Calculated properties

1. NiAl intermetallic (space group Pm3̄m), oxygen trapped by the aluminum vacancy, O next to 4 Al and 1 Ni, one Ni atom moved from its own site to a site of Al, including the vacancy's formation, O taken from O2 gas, removed Al referred to the pure element: r²SCAN+rVV10 on rescaled r²SCAN geometries (remark: not checked against measurements) dissolution energy neglecting zero-point vibrations 0.13 eV, solution energy including r2SCAN zero-point energy 0.15 eV
2. CuAu-I Ga₀.₅Al₀.₅As, P dopant on an Al site (P_Al), an ordered alloy: r²SCAN with HSE06 band edges ε(2+/1+) − E_v 0.75 eV, E_c − ε(2+/1+) 1.09 eV, ε(1+/0) − E_v 1.12 eV, E_c − ε(1+/0) 0.73 eV